DFT results

According to transition-state theory on r2SCAN+rVV10, the reaction BuCCH → C6H10(HO)* (in which the surface's Si-O bond parts, with what it took from the surface in brackets; BuCCH = 1-hexyne) on amorphous SiO2 with 4.1 OH per nm² (1.45 nm² cell, gas at 10 Pa) (remark: this method missed its lab check on sticking probabilities; one patch of a glass that a learned potential made; the slab has a lower form; with estimated vibrations) has a log10(net TOF / s⁻¹) at 150 °C, without competing reactions of -18.2, a log10(net TOF / s⁻¹) at 250 °C, without competing reactions of -15.0, a log10(net TOF / s⁻¹) at 350 °C, without competing reactions of -12.8 and a log10(net TOF / s⁻¹) at 450 °C, without competing reactions of -11.2.